Simulation summary

[r²SCANh] ZnTe: theoretical widest gap in the density of states around E_F = 2.350 eV, theoretical ε(lowest unoccupied) − ε(highest occupied) = 2.350 eV; vs experiment: band gap = 2.26 eV (bulk)
[HSE] Al₅Ga₃P₇As (R3m, No. 160), substitutional Sn on the Ga site (Sn_Ga) (site 1 of 3), 1 out of 9: theoretical widest gap in the density of states around E_F = 1.918 eV, theoretical ε(lowest unoccupied) − ε(highest occupied) = 0.000 eV
[HSE] CuLa₃O₆ (Cmc2₁, No. 36), neutral O vacancy (V_O) (site 4 of 4), 40 atoms/cell (remark: doubtful): theoretical widest gap in the density of states around E_F = 1.977 eV
[HSE06+SOC] LiNbO3-type SnZnO₃ (R3c, No. 161), substitutional Nb on the Sn site (Nb_Sn), 25% Nb substitution (remark: doubtful: the moment doesn't fit the electron count, so bands are partly filled on this k-mesh): theoretical widest gap in the density of states around E_F = 3.538 eV, theoretical ε(lowest unoccupied) − ε(highest occupied) = 0.000 eV, net spin magnetisation per cell = 0.749 μB, maximum local spin moment = 0.573 μB, maximum on-site orbital magnetic moment (absolute value) = 0.448 μB; vs experiment: undoped SnZnO3 (R3c): band gap = 3.4 eV